DFT results

compound	symmetry	functional	remark	result
Bi3DyCa3	#9	HSE	4f levels left out	calculated Eg 0.81 eV
Rb3HS	#2	r2SCAN+rVV10 shifted to the HSE06 gap	-	energy at which direct absorption first reaches 1 per micrometre 3.87 eV; calculated absorption edge offset above Eg 0.16 eV; energy at which direct absorption first reaches 10 per micrometre 4.02 eV; linear absorption coefficient (direct transitions, 589 nm) 0.00 per μm; ideal solar cell efficiency for a 0.5 μm thick absorber with direct absorption only 0.1 %
C26H24CoN10O4S4	#2	r2SCAN+rVV10	-	net magnetic moment μ 0.04 μB per atom
FeKF3	#65	r2SCAN+U shifted to the HSE06 gap	-	energy at which direct absorption first reaches 1 per micrometre 5.95 eV; calculated absorption edge offset above Eg 2.11 eV; energy at which direct absorption first reaches 10 per micrometre 6.02 eV; linear absorption coefficient (direct transitions, 589 nm) 0.00 per μm; ideal solar cell efficiency for a 0.5 μm thick absorber with direct absorption only 0.0 %
murchisite (Cr5S6)	#163	r²SCAN	-	incompressibility 82 GPa
Rh2MgBiO6	#146	r²SCAN	-	zz component of the Bi electric-field-gradient tensor in its principal axis system 20.0 ×10²¹ V/m²; asymmetry parameter of the electric field gradient at Bi 0.00; magnitude of e²qQ/h at the Bi site 204 MHz; position of the highest-frequency peak in the bismuth NQR spectrum 34.0 MHz; zz component of the Mg electric-field-gradient tensor in its principal axis system 0.91 ×10²¹ V/m²; asymmetry parameter of the electric field gradient at Mg 0.00
BaCu2Ga	Pmmn	r²SCAN	-	calculated Eg 0.00 eV
Mn2VO5	C2/c	r2SCAN+U	-	energy offset ΔE to the next same-spin valence band 0.13 eV